DFT results

We ran HSE06 on CaNb2O6 (Pbcn) and found that its static dielectric constant is 19.2. Experimentally, it has a static permittivity of 22.8 (298 K, component 11, at 5-500 kHz).